Crystal; Space group; Method; Result; experimental value
A15 niobium-tin; -; optB86b-vdW; theoretical band gap 0.0 eV; band gap = 0 eV (A15, a metal, no gap)
intermetallic ZrNb2Mn; P4/mmm; AM05; theoretical band gap 0.0 eV; -
intermetallic ZrTa6Nb2; P-3m1; DFT-PBEsol; mean atomic volume 18 Å³ per atom; -
PdCuIn; P-6m2; PET-OMat-S (machine-learned potential); ΔH_f -0.2 eV atom⁻¹; -